Calculated properties

| compound | symmetry | system | method | remark | net spin moment of the cell [μB] | largest spin moment on one atom [μB] |
|---|---|---|---|---|---|---|
| TiN3Cl3 | P-1, #2 | Te_Cl (site 2 of 3), 1 in 12 | r2SCAN+D3(BJ) | - | 1 | 0.562 |
| Mg2C3 (magnesium sesquicarbide) | Pnnm, #58 | Re_Mg, 6.25% Re | PBEsol | doubtful | 0.100 | 0.028 |
| Ba2FeNbO6 (BFN) | Fm-3m, #225 | Va_Nb[0], 40-atom cell | LAK | not the ground state | 15 | 3.917 |
| ZnTe (zinc telluride) | - | Mn_Zn, 1 in 16 | PBEsol | - | 5 | 4.220 |